Simulation summary

Compound  Symmetry  System  Theory  E_vac − E_VBM [eV]
hexagonal CuSrAs(11-20) surface  P-6m2, hexagonal  8.3 Å thick film  vdW-DF2  3.70
orthorhombic Tl4CsI5(010) surface  Immm, orthorhombic  10.6 Å thick film  DFT-PBEsol  5.08
indium(III) chloride  -  Ti_{In} defect in a sheet, 1 out of 8  DFT (r2SCAN)  5.88
triclinic SnInSe3(001) surface  P-1, triclinic  7.2 Å thick film  DFT-PBEsol  5.09